Relaxed structures from a DFT study of Al on Hf's site next to Y on Hf's site in HfO2 (Pca21)

They can include metastable forms and reference structures, such as a clean host or a free molecule. Learned potentials proposed many of the starting structures, and made any amorphous part.

A periodic cell (AlHf46O96Y, charge -2), relaxed in r2SCAN:
144
Lattice="-5.2462 -10.0603 5.0588 -5.2462 5.0301 -10.1176 5.2462 -5.0301 -10.1176" pbc="T T T"
Hf -0.157 -1.1 -17.775
O -1.38 0.22 -16.479
O -1.386 -4.824 -16.43
O -0.694 -2.143 -15.907
Hf -2.473 -6.215 -15.173
Hf 0.156 -3.842 -15.184
Hf -2.435 -1.145 -15.19
Al -4.975 -8.658 -14.819
O -3.846 -5.229 -13.869
O -1.235 -4.838 -13.907
O -3.84 -0.206 -13.909
O -1.216 0.206 -13.928
O 0.644 -2.887 -13.355
O -1.941 -2.154 -13.36
O -1.937 -7.191 -13.335
O -4.554 -2.871 -13.325
O -4.545 -7.872 -13.219
Hf 2.436 -3.883 -12.66
Hf -0.168 -1.17 -12.657
Hf -2.763 -8.894 -12.625
Hf -5.415 -6.164 -12.603
Hf -0.181 -6.205 -12.642
Hf -2.791 -3.851 -12.632
Hf -2.803 1.177 -12.643
O 3.723 -4.969 -11.51
O -4.009 -10.262 -11.402
O -1.385 -9.875 -11.381
O 1.153 -5.216 -11.374
O -1.428 -4.84 -11.367
O -4.029 -0.206 -11.379
O -1.403 0.189 -11.399
O -4.027 -5.219 -11.344
O -3.29 -7.915 -10.777
O -5.91 -7.169 -10.761
O -0.701 -7.199 -10.806
O -3.324 -2.863 -10.808
O 1.903 -2.871 -10.834
O -5.933 -2.153 -10.79
O -0.71 -2.161 -10.831
O -3.291 2.123 -10.792
Hf -2.434 -11.245 -10.099
Hf -5.051 -8.889 -10.118
Hf 0.174 -8.901 -10.086
Hf -2.445 -6.211 -10.087
Hf 2.807 -6.167 -10.144
Hf -5.083 -3.855 -10.088
Hf 0.162 -3.851 -10.119
Hf -2.456 -1.16 -10.122
Hf -5.069 1.174 -10.115
O 4.101 -4.719 -8.954
O -3.859 -10.274 -8.861
O -1.27 -9.812 -8.864
O 1.424 -5.21 -8.856
O -1.22 0.205 -8.876
O -3.838 -5.22 -8.831
O -6.472 -4.839 -8.826
O -1.209 -4.833 -8.839
O -3.835 -0.192 -8.843
O -6.434 0.207 -8.833
O -1.987 -12.279 -8.339
O -4.533 -7.909 -8.279
O 0.708 -7.874 -8.278
O -7.166 -7.199 -8.276
O 3.337 -7.129 -8.292
O -4.55 -2.867 -8.276
O 0.703 -2.861 -8.302
O -1.924 -2.166 -8.308
O -4.539 2.207 -8.316
O -1.928 -7.173 -8.247
O -7.192 -2.159 -8.243
Hf -2.767 -8.924 -7.579
Hf 2.479 -8.85 -7.569
Hf -5.414 -6.214 -7.576
Hf -0.16 -6.193 -7.573
Hf -2.79 -3.855 -7.577
Hf 2.466 -3.848 -7.601
Hf -5.429 -1.173 -7.574
Hf -0.17 -1.162 -7.613
Hf -2.801 1.189 -7.591
Y -0.116 -11.327 -7.49
Hf -8.102 -3.913 -7.546
O -9.198 -5.333 -6.375
O -1.409 0.182 -6.364
O -4.031 -10.256 -6.34
O -4.016 -5.233 -6.313
O 1.226 -5.2 -6.324
O -6.619 -4.821 -6.299
O -1.403 -4.826 -6.309
O -4.033 -0.193 -6.322
O 1.306 -10.178 -6.247
O -1.423 -9.871 -6.24
O -3.316 -7.894 -5.753
O 1.92 -7.841 -5.757
O -5.948 -7.191 -5.763
O -0.686 -7.184 -5.75
O -3.333 -2.864 -5.775
O -0.69 -2.168 -5.795
O -3.328 2.155 -5.769
O -8.683 -2.893 -5.693
O 1.94 -2.884 -5.733
O -5.97 -2.167 -5.744
O -0.713 -12.362 -5.487
Hf -5.065 -8.892 -5.08
Hf -7.731 -6.172 -5.076
Hf -2.448 -6.204 -5.053
Hf -5.076 -3.865 -5.055
Hf -2.444 -1.168 -5.068
Hf -2.408 -11.293 -5.013
Hf 0.176 -8.884 -5.038
Hf 0.17 -3.843 -5.037
O -1.216 0.174 -3.853
O -3.849 -10.258 -3.812
O -1.211 -9.844 -3.752
O -3.836 -5.223 -3.786
O -9.107 -5.101 -3.849
O -1.212 -4.85 -3.784
O -6.462 -4.835 -3.786
O -3.854 -0.217 -3.799
O -1.918 -2.206 -3.292
O -4.554 -7.903 -3.246
O -7.194 -7.165 -3.22
O -1.924 -7.195 -3.231
O -4.562 -2.872 -3.23
O 0.686 -2.89 -3.205
O -1.97 -12.152 -3.096
Hf -2.793 -8.898 -2.544
Hf -5.415 -6.207 -2.527
Hf -0.175 -6.202 -2.517
Hf -2.794 -3.847 -2.516
Hf -0.171 -1.139 -2.504
O -4.013 -10.27 -1.293
O -4.036 -5.23 -1.252
O -1.416 -4.846 -1.251
O -1.401 -9.839 -1.234
O -3.309 -7.887 -0.748
O -5.942 -7.21 -0.719
O -3.326 -2.838 -0.727
O -0.696 -2.19 -0.703
Hf -2.442 -11.241 0.002
Hf -5.055 -8.913 -0.025
Hf -2.461 -6.211 0.028
O -3.845 -10.327 1.228
O -3.766 -5.144 1.255
O -4.484 -8.018 1.723
